Computed values

gas-phase ion-pair production with cation rearrangement (e⁻ + WH4 → WH3⁺ + H⁻ + e⁻); PBE0-D3(BJ)//ωB97X-D3(BJ) (remark: not checked against measurements; a ground state's spin is unsure); thermochemical threshold Eth(0 K) 10.81 eV
H_i in an a-HfO2 stack with Ti3AlC(001) electrodes on both sides, 0.9 Å from the outermost electrode layer at interface 1, areal density 7.2×10¹³ cm⁻²; PBEsol (remark: one site in one model; not checked against measurements); formation energy at the Fermi energy of the electrode, using the H2 molecule as the chemical potential reference -0.46 eV
the reaction W(CH3)2* + H* → W(CH3)* + CH4* on Si-terminated tetragonal WSi2(112); rev-vdW-DF2 (remark: this method puts whole depositions too far uphill); reaction energy for separately adsorbed reactants and products 0.29 eV
a shorted capacitor of wurtzite AlN (0001) between CoSi2(110) electrodes, 8 cation planes thick, fluorite-type CoSi2 strained to fit the film, abrupt single-domain model, planes counted from the interface that the polarization points away from; r2SCAN+rVV10 (remark: not checked against measurements); cation–anion polar displacement along the film normal in cation plane 7 0.60 Å; cation–anion polar displacement along the film normal in cation plane 8 0.63 Å
SiFBrI⁻(g) → SiFI⁻(g) + Br(g); ωB97M-V//ωB97X-D3(BJ) (remark: not checked against measurements); ΔE of dissociation at 0 K 4.04 eV
formation of Mo* and F* from MoF* on the Mo(110) surface with C preadsorbed at an areal density of 8.9 nm⁻², supercell area of 1.12 nm²; r2SCAN+rVV10//rev-vdW-DF2 (remark: the same calculation in rev-vdW-DF2 missed its lab check on clean surfaces' barriers; the layer has a lower arrangement that the search missed; the barrier may be too high, as the path starts above the reactants' lowest state; the surface itself rearranges; the layer rearranges into a higher form than its reference, and a lower one may exist; may include a further rebuilding of the surface; the barrier may be too low, as DFT didn't follow the whole path); transition-state energy relative to that on the clean surface, both referenced to the gas phase -0.99 eV
gas-phase reaction e + CF3CH2CHF2 → CHF2⁺ + CF3CH2 + 2e, parent molecule: 1,1,1,3,3-pentafluoropropane; ωB97M-V//ωB97X-D3(BJ); thermochemical threshold Eth(0 K) 12.67 eV
HF adsorbed on Si-terminated tetragonal MoSi2(112); optB88-vdW//rev-vdW-DF2 (remark: the same calculation in rev-vdW-DF2 missed its lab check); surface binding energy of the adsorbate, Eb (negative if bound) -0.28 eV
beta-Si3N4 [P63/m, No. 176], Si-site Cr, neutral defect with 2 unpaired electrons, concentration 1 × 10²⁰ cm⁻³, directionally averaged; PBEsol (partly with r2SCAN force constants) + T-matrix and Boltzmann transport (remark: the same calculation in r2SCAN missed its lab check; leaves out scattering by the defect's spin or reorientation; this method makes the pure crystal's conductivity far too high); κL at 200 K 125 W/m·K; κL at 400 K 66.7 W/m·K; κL at 600 K 46.4 W/m·K
amorphous SiO2 with 4.1 OH per nm², band of the antisymmetric Si-Cl stretch of Cl bonded to Si (mixed with the skeletal bend at Si bonded to three Cl and O; the lower in wavenumber of 2 such; one mode per cell) at the reacting site after the step O-H* + SiCl4 → O-SiCl3* + HCl, 1.5 nm² cell; rev-vdW-DF2 (remark: one small patch, and a learned potential made the glass; the product may have lower forms); average length of the stretching bonds 2.049 Å
gaseous NbF5(PH3), name: pentafluoro(phosphine)niobium; ωB97M-V without VV10//ωB97X-D3(BJ); magnitude of the dipole moment 4.05 D
Mo-doped antipolar o-HfO2 (Pbca) with 6.25% Mo and 3.12% compensating vacancies, both as fractions of the cation sites, σ = 0, single SQS configuration, Hf29Mo2O64; r²SCAN (remark: not checked against measurements); computed band gap Eg (counting any defect levels) 2.20 eV
the gas-phase ion-pair formation e⁻ + SiHFBr → SiHBr⁺ + F⁻ + e⁻; ωB97M-V//ωB97X-D3(BJ) (remark: not checked against measurements); thermochemical threshold Eth(0 K) 10.62 eV
dissociation of adsorbed Mo(NH2)I2 into adsorbed Mo(NH)I2 and H on Mo/N-terminated β-Mo2N(001); r2SCAN+rVV10//rev-vdW-DF2 (remark: the same calculation in rev-vdW-DF2 missed its lab check; the program warned about an electronic state); Ea from the adsorbed reactant 1.49 eV
dissociative electron attachment to gas-phase MnCl(CO)5 yielding Mn(CO)5⁻ + Cl; B2GP-PLYP-D3(BJ)//ωB97X-D3(BJ) (remark: not checked against measurements; the double hybrid and the other functionals disagree); thermochemical threshold Eth(0 K) -1.18 eV
an isolated pair of neutral Si and Mo atoms, lowest electronic state found; scalar-relativistic r2SCAN; HOMO energy at 0.2 Å -3.38 eV; HOMO energy at 0.25 Å -3.34 eV; HOMO energy at 0.3 Å -3.28 eV; HOMO energy at 0.35 Å -3.21 eV; HOMO energy at 0.4 Å -3.43 eV; HOMO energy at 0.45 Å -4.88 eV